Calculated properties

Within PBEsol, the (11-20) surface of RuCoPbO6 (P312) (10.1 Å film) is found to have an electronic density of states near the Fermi level (within about 0.2 eV) of 0.335 states/eV per atom, a spin polarization around the Fermi energy of -16.67 % and a largest atomic spin magnetic moment of 1.602 μB.